{"formula": "monoclinic HfO2", "case": "Mo_i defect, net spin 0 μB at charge 0 and 1 μB at charge -1, in a metastable form at charge 0", "xc": "DD-r2SCAN", "remark": "a lower electronic state was found; the host also self-traps holes; such values missed their lab check", "PL band width W(0 K) for hole capture by the -1 state [eV]": 0.40}